sigma-5 (210)[001] symmetric tilt grain boundary in fcc Ir with Cl impurity, most stable site, one solute atom per 0.83 nm²
functional: DFT-r2SCAN
shortest Cl-Ir distance from the solute: 2.41 Å
Bader charge of the Cl solute: -0.35 e
Voronoi volume of the Cl solute: 17.8 Å³